Simulation summary

Crystal	Symmetry	Functional	Theoretical Eg (direct) [eV]
Ag2AlBiO4	P2/m	TASK	2.501